Simulation summary

At the DFT-r2SCAN level, ScSiH (Cmcm) shows a formation enthalpy of -0.64 eV per atom.
At the DFT-HSE06 level, Mn4OF6 (P42/nmc) shows a formation enthalpy of -2.71 eV per atom.
At the DFT-r2SCAN level, zinc blende chromium(II) sulfide shows a formation enthalpy of -0.70 eV per atom. Measurements on CrS (monoclinic, C2/c) find a formation enthalpy of -155.65 kJ/mol, or -0.8066 eV/atom (298 K).
According to r2SCAN+rVV10, Bi₂MgPd (#156) has a formation enthalpy of -0.18 eV per atom.